{"compound": "PdTl", "space_group": "#194", "method": "fully quasi-harmonic phonons in HSE06 (with r2SCAN's k-mesh correction)", "mean linear thermal expansion at 300 K in the full quasi-harmonic approximation by HSE06 [10⁻⁶/K]": 18.4}